Calculated properties

| Crystal | Case | Theory | Remark | Result |
|---|---|---|---|---|
| clean Mo(110) | MoCl5 adsorbed on a full inhibitor layer of ethanol (bound by EtOH → C2H5O* + ½ H2; 5.9 per nm²), 1.54 nm² supercell | transition-state theory on rev-vdW-DF2//r²SCAN+rVV10 | not checked against measurements; the adsorbed precursor is ionized, so this holds only at about one per cell; with estimated vibrations | Arrhenius desorption activation energy of the intact molecule at 400 °C 1.97 eV; log10 of the rate constant for non-dissociative desorption in s⁻¹ at 250 °C -2.2; log10 of the rate constant for non-dissociative desorption in s⁻¹ at 400 °C 2.1; log10 of the rate constant for non-dissociative desorption in s⁻¹ at 550 °C 4.8 |
| amorphous TiO2 with 4.1 OH per 100 Å² of surface | tricarbonyl(trimethylenemethane)ruthenium adsorbed, 1.46 nm² supercell | transition-state theory on ωB97M-V//r²SCAN+rVV10 | not checked against measurements; one patch of a glass that a learned potential made | Arrhenius desorption activation energy of the intact molecule at 250 °C 0.76 eV; log10 of the rate constant for non-dissociative desorption in s⁻¹ at 150 °C 8.1; log10 of the rate constant for non-dissociative desorption in s⁻¹ at 250 °C 9.9; log10 of the rate constant for non-dissociative desorption in s⁻¹ at 350 °C 11.0; log10 of the rate constant for non-dissociative desorption in s⁻¹ at 450 °C 11.8 |
| amorphous SiO2 with 4.1 OH per 100 Å² of surface | RuO4 adsorbed on a full inhibitor layer of butylphosphonic acid (bound by BuPO3H2 + OH* → PC4H10O3* + H2O; 3.4 per nm²), less one molecule per cell,, 1.45 nm² supercell | transition-state theory on rev-vdW-DF2//r²SCAN+rVV10 | not checked against measurements; one patch of a glass that a learned potential made; the slab has a lower form; with estimated vibrations | Arrhenius desorption activation energy of the intact molecule at 250 °C 0.34 eV; log10 of the rate constant for non-dissociative desorption in s⁻¹ at 150 °C 11.3; log10 of the rate constant for non-dissociative desorption in s⁻¹ at 250 °C 12.1; log10 of the rate constant for non-dissociative desorption in s⁻¹ at 350 °C 12.6 |
| bare W(110) | Mo(CO)6 adsorbed on a full inhibitor layer of 1,2,4-triazole (bound by triazole → C2H3N3*; 2.7 per nm²), 1.48 nm² cell | transition-state theory on rev-vdW-DF2//r²SCAN+rVV10 | not checked against measurements; with estimated vibrations | Arrhenius desorption activation energy of the intact molecule at 250 °C 0.69 eV; log10 of the rate constant for non-dissociative desorption in s⁻¹ at 150 °C 11.3; log10 of the rate constant for non-dissociative desorption in s⁻¹ at 250 °C 12.9 |
| amorphous Al2O3 with 7.2 OH per nm² | MoO2Cl2 adsorbed on a full inhibitor layer of 1,2,4-triazole (bound by triazole + OH* → C2H2N3* + H2O; 2.7 per nm²), less one molecule per cell,, 1.11 nm² cell | transition-state theory on rev-vdW-DF2//r²SCAN+rVV10 | not checked against measurements; one patch of a glass that a learned potential made; the slab has a lower form; with estimated vibrations | Arrhenius desorption activation energy of the intact molecule at 400 °C 1.25 eV; log10 of the rate constant for non-dissociative desorption in s⁻¹ at 250 °C 5.0; log10 of the rate constant for non-dissociative desorption in s⁻¹ at 400 °C 7.7; log10 of the rate constant for non-dissociative desorption in s⁻¹ at 550 °C 9.4 |
| clean Ru(0001) | dicarbonyl(cyclopentadienyl)(ethyl)ruthenium adsorbed, 1.01 nm² supercell | transition-state theory on optB88-vdW//r²SCAN+rVV10 | not checked against measurements | Arrhenius desorption activation energy of the intact molecule at 250 °C 2.52 eV; log10 of the rate constant for non-dissociative desorption in s⁻¹ at 150 °C -10.3; log10 of the rate constant for non-dissociative desorption in s⁻¹ at 250 °C -4.5; log10 of the rate constant for non-dissociative desorption in s⁻¹ at 350 °C -0.6; log10 of the rate constant for non-dissociative desorption in s⁻¹ at 450 °C 2.2 |
| amorphous Si3N4 with 4.3 NH2 and 4.3 NH per nm² | bis(ethylcyclopentadienyl)ruthenium adsorbed on a full inhibitor layer of pivalic acid (bound by tBuCOOH + NH2* → C5H9O2* + NH3; 3.4 per nm²), less one molecule per cell,, 1.16 nm² cell | transition-state theory on HSE06-D3(BJ)//r²SCAN+rVV10 | not checked against measurements; one patch of a glass that a learned potential made; the slab has a lower form; with estimated vibrations | Arrhenius desorption activation energy of the intact molecule at 250 °C 0.74 eV; log10 of the rate constant for non-dissociative desorption in s⁻¹ at 150 °C 9.4; log10 of the rate constant for non-dissociative desorption in s⁻¹ at 250 °C 11.1; log10 of the rate constant for non-dissociative desorption in s⁻¹ at 350 °C 12.2 |
| amorphous HfO2 with 6.7 OH per 100 Å² of surface | thiophene adsorbed, 1.19 nm² supercell | transition-state theory on rev-vdW-DF2//r²SCAN+rVV10 | not checked against measurements; one patch of a glass that a learned potential made | Arrhenius desorption activation energy of the intact molecule at 250 °C 0.52 eV; log10 of the rate constant for non-dissociative desorption in s⁻¹ at 150 °C 9.6; log10 of the rate constant for non-dissociative desorption in s⁻¹ at 250 °C 10.9; log10 of the rate constant for non-dissociative desorption in s⁻¹ at 350 °C 11.7; log10 of the rate constant for non-dissociative desorption in s⁻¹ at 450 °C 12.2 |